First-principles data

## a-InGaZnO (In:Ga:Zn = 3:2:1), O atom (bonded to 2 In and 1 Ga; 3.05 Å from the defect) at an O vacancy (charge 0; the missing O was bonded to 3 In and 1 Ga; nearest metals Ga at 1.4 Å, In at 1.8 Å, In at 2.3 Å, In at 2.9 Å and Ga at 3.7 Å)
HSE06 on r²SCAN geometries results
remark: such values missed their lab check; a learned potential made the glass; the structure isn't a minimum in HSE06
quadrupole coupling C_Q of ¹⁷O: 4.79 MHz

## the gas-phase dissociative ionization e⁻ + GeOBr2 → GeOBr⁺ (rearranged) + Br + 2 e⁻
B2GP-PLYP-D3(BJ)//ωB97X-D3(BJ) results
remark: not checked against measurements
thermochemical threshold energy at 0 K: 11.70 eV

## polar orthorhombic (Pca21) HfO2 with Mg on 3.12% of the cation sites and compensating vacancies on 1.56% of the O sites, (001) film at -1% biaxial strain, one quasi-random Hf31MgO63 cell, uniform polarization reversal with the polar and spacer layers swapping roles
DFT (PBEsol) results
remark: the same calculation in r2SCAN+rVV10 missed its lab check; real films switch at far lower fields
intrinsic coercive field from the path's steepest slope (forward): 15.9 MV/cm
intrinsic coercive field from the path's steepest slope (backward): 13.7 MV/cm

## wurtzite GaN, F-F pair (F_{N}–F_{N}), charge +2, atom: Ga with 2 N at 1.92 to 1.93 Å, 1 F at 2.03 Å and 1 Ga at 2.45 Å, 1.6 Å from the defect
r²SCAN ΔSCF results
remark: such values missed their lab check, which had only other elements
core-level Ga 2p binding-energy shift (relative to the perfect crystal): 1.02 eV
initial-state part of the Ga 2p shift (relative to the perfect crystal): 1.26 eV
final-state (screening) part of the Ga 2p shift (relative to the perfect crystal): -0.24 eV

## Br loss from MoOBr₄* to give MoOBr₃* and Br* on the Si-terminated (10-11) facet of hexagonal-phase MoSi₂
harmonic transition-state theory on r²SCAN+rVV10//rev-vdW-DF2 results
remark: the same calculation in rev-vdW-DF2 missed its lab check on barriers; the surface itself rearranges
log10 of the forward rate constant in s⁻¹ (200 °C): 10.7
log10 of the forward rate constant in s⁻¹ (300 °C): 11.1
log10 of the forward rate constant in s⁻¹ (400 °C): 11.3
log10 of the backward rate constant in s⁻¹ (300 °C, per site at unit coverages): 2.1
log10 of the reaction probability per collision from the gas (300 °C): 0.0

## TiO₂:Sc,Cl (rutile, 1 Sc_Ti + 1 Cl_O in 8 f.u.), lowest-energy arrangement identified, zero stress, space group Cm (No. 8), axes of the ideal rutile cell with a ≤ b
PBEsol on r²SCAN+rVV10 geometries results
remark: not checked against measurements
mean Born effective charge of Ti along a: 5.67 e
mean Born effective charge of Ti along b: 5.59 e
mean Born effective charge of Ti along c: 6.52 e
mean Born effective charge of Sc along a: 4.26 e
mean Born effective charge of Sc along b: 4.30 e
mean Born effective charge of Sc along c: 5.90 e

## am-In₂O₃, In atom (bonded to 6 O; to 5 O without the defect; 2.95 Å from the defect) at interstitial H (charge -1; as a hydroxyl; nearest metals In at 2.7 Å, In at 2.9 Å, In at 2.9 Å, In at 3.0 Å and In at 3.2 Å)
LAK on r²SCAN geometries results
remark: such values missed their lab check, which had only other elements; a learned potential made the glass; the structure isn't a minimum in HSE06; it may ionize in a larger cell; metals trap two of the electrons, and in HSE06 such forms are almost never as stable as charge +1; includes a lasting rearrangement of the glass
quadrupole coupling C_Q of ¹¹⁵In: -126 MHz

## pristine α-Al₂O₃(0001), etch step Br2(g) → Br (on 1 Al) + Br (on 1 O) (Br2 breaking its Br-Br bond), computational cell spanning 1.37 nm² in the surface plane
rev-vdW-DF2//r²SCAN+rVV10 results
remark: not checked against measurements
activation barrier (from the adsorbed state): 0.40 eV
transition-state energy (relative to the separated reactants): -0.37 eV
reverse barrier (from the adsorbed state): 0.41 eV

## InGaZnO4 (space group P2/m), Sn on In's site next to Zn on Ga's site, Ga and Zn ordered in rows, charge 0, on the In site with 6 O at 2.17 to 2.23 Å, atom: O with 1 Zn at 2.07 Å, 1 Sn at 2.09 Å and 2 In at 2.21 Å, 2.1 Å from the defect
r²SCAN ΔSCF results
remark: such values missed their lab check
core-level O 1s binding-energy shift (relative to the same site in the perfect crystal): 0.08 eV
core-level O 1s binding-energy shift (relative to the mean over O's sites in the perfect crystal): -0.02 eV
initial-state part of the O 1s shift (relative to the same site in the perfect crystal): 0.12 eV
final-state (screening) part of the O 1s shift (relative to the same site in the perfect crystal): -0.04 eV

## amorphous TiO₂ film surface with an areal OH density of 4.1/nm², reaction HfCp(OMe)3 → Hf(C5H5)(OMe)2* + OMe* (HfCp(OMe)3 = (cyclopentadienyl)trimethoxohafnium), A = 1.46 nm², P = 10 Pa
transition-state theory on ωB97M-V//r²SCAN+rVV10 results
remark: r2SCAN+rVV10 missed its lab check on sticking probabilities; one patch of a glass that a learned potential made; the saddle may be that of another motion; with estimated vibrations
log10 of the rate constant of the reaction from the adsorbed state in s⁻¹ (250 °C): 7.2

## gaseous CoBr(CO), name: bromo(carbonyl)cobalt
binary-encounter-Bethe (BEB) theory on Hartree-Fock orbitals with an ωB97M-V threshold results
remark: not checked against measurements; Hartree-Fock's electronic state may differ from DFT's
total electron-impact ionization cross section at 70 eV: 9.65 Å²
total electron-impact ionization cross section at 100 eV: 9.58 Å²
total electron-impact ionization cross section at 200 eV: 8.05 Å²
total electron-impact ionization cross section at 500 eV: 5.07 Å²
total electron-impact ionization cross section at 1000 eV: 3.19 Å²

## hydroxylated (-111) face of monoclinic-phase HfO₂ bearing 2.3 terminal and 2.3 bridging OH groups per square nanometer, surface O atom (bonded to H and Hf, and to Zn of the adsorbate; 0.1 Å above the adsorbate-free surface's top heavy atom) beside the adsorbed product of the step O-H* + ZnEt2 → O-ZnEt* + C2H6, adsorbate coverage of 0.76 per nm²
r²SCAN on r²SCAN+rVV10 geometries results
remark: the product may have lower forms
Bader charge of O (ground state): -1.28 e
Bader charge of O (with the core hole, counting its charge): -0.79 e

## abstraction reaction MoCl₄ + H → MoCl₃ + HCl in the gas phase
transition-state theory with Eckart tunneling on PBE0-D3(BJ)//ωB97X-D3(BJ) results
remark: not checked against measurements; overstated, as the saddle lies below the reactants
log10 of the rate constant in cm³ molecule⁻¹ s⁻¹ (100 °C, high-pressure limit): -9.5
log10 of the rate constant in cm³ molecule⁻¹ s⁻¹ (200 °C, high-pressure limit): -9.7
log10 of the rate constant in cm³ molecule⁻¹ s⁻¹ (300 °C, high-pressure limit): -9.8
log10 of the rate constant in cm³ molecule⁻¹ s⁻¹ (400 °C, high-pressure limit): -9.9

## OSG (SiCOH) with one methyl group per Si atom (modeled as Si₂₂C₂₂O₃₃H₆₆), one HCl molecule, deepest energy well in a single cell, centered 2.7 Å from the closest atom of the undisturbed matrix, with a closest contact of 1.80 Å between H and O
r²SCAN+rVV10 results
remark: not checked against measurements; the glass is a bond-switching model
solution energy (from the free gas, negative if bound): -0.49 eV
zero-point correction to the solution energy: 0.05 eV

## reactant-complex minimum on the gas-phase potential energy surface for Al(CH₃)₃ + SiH(OSiH₃)₃ → Al(Si(OSiH₃)₃)(CH₃)₂ + CH₄, singlet; second reactant: a molecular model of a hydride; surface modeled: silica
ωB97X-D3(BJ) results
Al-C distance (bond that the reaction breaks): 1.97 Å
Al-C Mayer bond order (bond that the reaction breaks): 1.02
H-Si distance (bond that the reaction breaks): 1.46 Å
H-Si Mayer bond order (bond that the reaction breaks): 1.00
Al-Si distance (bond that the reaction forms): 3.21 Å
Al-Si Mayer bond order (bond that the reaction forms): 0.03

## pristine Ru(0001) slab, band of the bend of CH bonded to two C and Ru (mixed with the bend of NH bonded to C and Ru; C-C stretch of CH bonded to two C and Ru; the 4th highest in wavenumber of 7 such; 3 modes per cell) at the reacting site after the step aniline → NHPh* + H* (aniline dissociates at a bond to H), cell covering 1.0 square nanometres
DFT (PBEsol) results
remark: such values missed their lab check in r2SCAN+rVV10; the product may have lower forms
harmonic wavenumber (intensity-weighted mean): 1077 cm-1

## the gas-phase dissociation [CuH]2 → CuH + CuH
ωB97M-V//ωB97X-D3(BJ) results
remark: not checked against measurements
bond dissociation energy at 0 K: 1.20 eV

## Rh (space group Fm-3m), (100)-oriented surface, non-reconstructed
LDA on rescaled PBEsol geometries results
remark: not checked against measurements
surface energy: 3.04 J/m2

## bare TiN(100) surface, reaction SiMe2(nBu)(NMe2) → SiMe2(nBu)* + NMe2* (SiMe2(nBu)(NMe2) = butyl(dimethylamino)dimethylsilane), cell footprint 1.16 nm²
r²SCAN+rVV10 results
remark: crowded by its periodic images
Bader charge of the reacting Ti atom at the transition state: 1.91 e
Bader charge of the reacting Si atom at the transition state: 2.88 e

## reaction of the F⁻ anion with Si(OH)₃–N(CH₃)₂ (model compound for SiCN) that cleaves the Si–N linkage in water, extra explicit waters: 3, etchant: 1 M, mechanism: associative
ωB97M-V/SMD//B3LYP-D4 results
remark: this method missed its lab check
electronic energy of the reactant complex relative to the separated reactants: -70.6 kJ/mol
electronic energy of the first transition state relative to the separated reactants (Si-F forms): -38.3 kJ/mol
electronic energy of the intermediate relative to the separated reactants (adduct): -72.6 kJ/mol
electronic energy of the second transition state relative to the separated reactants (Si-N breaks): -65.1 kJ/mol
electronic energy of the product complex relative to the separated reactants: -95.8 kJ/mol

## PF₃ adsorbate on NiSi₂(111), Si-terminated
RPBE//rev-vdW-DF2 results
remark: the same calculation in rev-vdW-DF2 missed its lab check
adsorption energy (negative if bound): 0.14 eV
formation energy (against HF(g), PH3(g) and H2(g)): -0.87 eV

## aqueous-phase [Hf(C₆H₄O₂)(OH)₂(H₂O)₂], octahedral, singlet, ligand bound by 2 phenolic O; ligand, in any protonation state: catecholate
ωB97M-V/SMD//B3LYP-D4 with 12 explicit outer waters results
total intrinsic atomic orbital charge on the outer waters: -0.04 e

## gas-phase dissociative ionization e⁻ + MoO2Cl2(NMe3) → MoO2Cl2 + NMe3⁺ + 2 e⁻
ωB97M-V//ωB97X-D3(BJ) results
remark: not checked against measurements
thermochemical threshold energy at 0 K: 8.62 eV

## GaAs (space group F-43m), Ge on As's site at the antiphase boundary on (110), after sliding sideways from the ideal structure, charge -1, relative to its site in the bulk
HSE06 on r²SCAN geometries (VASP) results
remark: not checked against measurements
site energy (1.1 Å from the fault's middle, beside 1 As and 3 Ga): -0.364 eV
site energy (3.0 Å from the fault's middle, beside 4 Ga): 0.052 eV

## aqueous cleavage of the Ga-O bond of Ga(OH)2(H2O)-OIn(OH)2(H2O) (a cluster model of an oxide of In, Ga, Zn or Sn, such as IGZO or ITO) by F⁻, pathway with the entering group first bound to the metal, at 1 M etchant with 3 more explicit waters
ωB97M-V/SMD//B3LYP-D4 results
remark: this method missed its lab check; includes the metal's uptake of water; the metal may hold too few waters; forms with a further bridge, which can be much lower, were left out
Gibbs energy of the reactant complex relative to the separated reactants (25 °C): -22.1 kJ/mol
Gibbs energy of the first transition state relative to the separated reactants (Ga-F forms, 25 °C): 3.9 kJ/mol
Gibbs energy of the intermediate relative to the separated reactants (with the bond whole and a new group other than water on the metal, 25 °C): -24.0 kJ/mol
Gibbs energy of the second transition state relative to the separated reactants (Ga-O breaks, 25 °C): -3.9 kJ/mol
Gibbs energy of the product complex relative to the separated reactants (25 °C): -11.2 kJ/mol

## silicon–zirconium neutral-atom pair in isolation, lowest-lying state found, rV(r)/(Z_1Z_2) in atomic units
scalar-relativistic r²SCAN results
remark: not checked against measurements
screening function (0.2 Å apart): 0.257
screening function (0.25 Å apart): 0.197
screening function (0.3 Å apart): 0.154
screening function (0.35 Å apart): 0.124
screening function (0.4 Å apart): 0.102
screening function (0.45 Å apart): 0.0845

## breakup of the free negative ion SbClBr₂⁻ into SbBr₂⁻ and Cl fragments
ωB97M-V//ωB97X-D3(BJ) results
remark: not checked against measurements; a ground state's spin is unsure
dissociation energy at 0 K: 3.33 eV

## 4H-SiC, Ni dopant on a C site (Ni_{C}), 4H, C(k) site, neutral charge state, defect concentration 1×10²⁰ cm⁻³
PBEsol (partly with r²SCAN force constants) + T-matrix and Boltzmann transport results
remark: the same calculation in r2SCAN missed its lab check; from a small supercell, whose images affect the defect strongly
mean phonon-defect scattering rate (2 THz): 3.8 ns⁻¹
mean phonon-defect scattering rate (3 THz): 49 ns⁻¹
mean phonon-defect scattering rate (4 THz): 380 ns⁻¹
mean phonon-defect scattering rate (6 THz): 220 ns⁻¹
mean phonon-defect scattering rate (8 THz): 160 ns⁻¹
mean phonon-defect scattering rate (12 THz): 150 ns⁻¹

## reactant complex of the gas-phase ligand exchange MoH2Cp2 + AlCl3 → MoH2CpCl + AlCpCl2, calculated as a singlet
ωB97X-D3(BJ) results
Mo-C distance (bond that the reaction breaks): 2.26 Å
Mo-C Mayer bond order (bond that the reaction breaks): 2.61
Al-Cl distance (bond that the reaction breaks): 2.16 Å
Al-Cl Mayer bond order (bond that the reaction breaks): 1.04
Mo-Cl distance (bond that the reaction forms): 3.87 Å
Mo-Cl Mayer bond order (bond that the reaction forms): 0.02

## gaseous GeBr4, name: germanium tetrabromide
ωB97X-D3(BJ) results
Hirshfeld charge on the Ge atom: 0.32 e
Hirshfeld charge on each Br atom: -0.08 e

## H-terminated Si(110) except at the reaction site, reaction Si3H8(g) → SiH(SiH3)2* + H* (dissociative adsorption) at two top atoms that surface each other across a trough (bare Si and bare Si), cell cross-section 1.25 nm² parallel to the surface
r²SCAN+rVV10 results
remark: the saddle may be that of another motion
Si-Si distance at the transition state (a bond that the reaction forms): 3.48 Å
H-Si distance at the transition state (a bond that the reaction forms): 1.71 Å
Si-H distance at the transition state (a bond that the reaction breaks): 1.63 Å
lower bound on the transition state's imaginary frequency: 49 cm-1

## gaseous SF4Cl⁺, singlet, cation of: chlorotetrafluorosulfur
ωB97X-D3(BJ) results
Hirshfeld charge on the S atom: 0.68 e
least positive Hirshfeld charge on one F atom: -0.02 e
most positive Hirshfeld charge on one F atom: 0.05 e
Hirshfeld charge on the Cl atom: 0.27 e